tetragonal Al2AsP (P-4m2) | HSE06 | calculated least direct gap: 2.12 eV | calculated band gap with spin-orbit coupling: 1.84 eV
orthorhombic Cu2HgSnTe2Se2 (Fmm2) | HSE06 | calculated least direct gap: 0.16 eV | calculated band gap with spin-orbit coupling: 0.05 eV